Within HSE06, Hf on Ga's site in ZnInGaO4 (R3m) (ordered model, charge +1) (remark: its small supercell probably lowers the symmetry) is found to have an on-site force constant of Hf along the softest direction of 25.8 eV/Å², an on-site force constant of Hf along the intermediate principal axis of 35.0 eV/Å² and a maximum principal value of the onsite force-constant tensor Φii of the hafnium atom of 35.0 eV/Å².